Simulation summary

crystal	system	theory	remark	transition level above valence band of monoclinic HfO2 (0/-1) [eV]
interstitial Hf near the interface of monoclinic HfO2(001) on amorphous SiO2	1.1 Å into the amorphous SiO2 from interface 2, bonded to 5 O at charge +4, bonded to 6 O at charge -2	TASK	one site in one model; one charge is only metastable; includes a wider rearrangement of the stack; the defect moves or rebonds away from this site; the same calculation in HSE06 missed its lab check	5.64